First-principles data

We ran r2SCAN+rVV10//rev-vdW-DF2 on cyclo[CCHCHCHCHCH](ads) + O(ads) → cyclo[CCHCHCCHCH](ads) + OH(ads) on W(110) (remark: the same calculation in rev-vdW-DF2 missed its lab check) and found that its activation barrier with respect to the separately adsorbed reactants is 1.60 eV. When the water-solvated [TaO(C3H7NO2)(OH)3(H2O)] complex (distorted octahedral, singlet, ligand bound by 1 carboxyl O, protonated at amine N; ligand, in any protonation state: L-alaninate) is calculated with B3LYP-D4/C-PCM with no outer waters, the bond length r(O-H) at the H bearing the most positive charge is 0.970 Å, the ZPE correction is 465.5 kJ mol⁻¹ and the number of atoms directly bonded to the tantalum atom is 6. We ran r²SCAN on a Ga atom (neighbours O at 1.87, 1.88 and 1.90 Å; nearest metal Ga at 2.99 Å; 1.87 Å from the defect) with the most spin in its sphere at an O vacancy (charge +1; the missing O was bonded to 3 Ga; nearest metals Ga at 1.9 Å, Ga at 2.2 Å, Ga at 2.3 Å, Ga at 3.3 Å and Ga at 3.4 Å) in a-Ga2O3 (remark: not checked against measurements; a learned potential made the glass; this method's Ga and In couplings were 30 to 70% too small in two measured radicals; the isotropic part lacks core polarization; this form is never the stable one in HSE06) and found that its isotropic average Tr(A)/3 of the ⁶⁹Ga hyperfine tensor is 3100 MHz, its ⁶⁹Ga principal HFCC (smallest in magnitude) is 3022 MHz, its intermediate-magnitude principal value of the ⁶⁹Ga hyperfine tensor is 3023 MHz and its largest-magnitude principal value of the ⁶⁹Ga hyperfine tensor is 3254 MHz. We ran RPBE//r2SCAN+rVV10 on the reaction HF(g) → HF(surface, split or whole) on (10-10) face of β-Si3N4, initially adsorbate-free, following HF uptake of 4.5 molecules/nm² (surface unit cell of 1.32 nm²) (remark: not checked against measurements; a rebuilt layer, which a real surface needn't reach) and found that its coverage-averaged reaction energy, 0 → this coverage is -4.05 eV and its mean ΔE_rxn from 3.0 nm⁻² up to this coverage is -3.77 eV.